Computed values

crystal  theory  remark  lg(k_fwd/s⁻¹) at 200 °C  lg(k_fwd/s⁻¹) at 300 °C  lg(k_fwd/s⁻¹) at 400 °C  300 °C reverse rate constant per site at unit coverages, log10(k/s⁻¹)
surface reaction IrCl(CO)_ads → IrCl_ads + CO_ads over Ir(111)  harmonic transition-state theory on rev-vdW-DF2  this method missed its lab check on barriers  9.0  9.8  10.3  6.6